Calculated properties

compound & system & functional & remark & stable charge across the gap of Si [e] \\
\hline
interstitial O near the interface of SiO2 on Si(001) under 1.5% biaxial tension & 0.5 Å into the Si from interface 1, bonded to 2 Si at charge 0 & HISS & one site in one model; shallow levels aren't counted; includes a wider rearrangement of the stack; the defect moves or rebonds away from this site & 0.00 \\